Ge(100)-(2×1) with every dimer capped by one OH and one H, the OH groups aligned on one side of the row, surface Ge atom (bonded to 3 Ge, and to O of the adsorbate; 2.8 Å below the adsorbate-free surface's top heavy atom) beside reacted O3 (split into O (on Ge) and O2 (on Ge)), 0.78 nm⁻² coverage; HSE06 ΔSCF on r²SCAN+rVV10 geometries (remark: a 3p hole stands in for the 3d one; other products may be lower); Ge 3d5/2 core ionization energy (relative to the vacuum level of the surface with no adsorbate, calibrated using one experimental peak): 34.47 eV; Ge 3d5/2 chemical shift referenced to the substrate's own Ge 3d5/2 line: 0.51 eV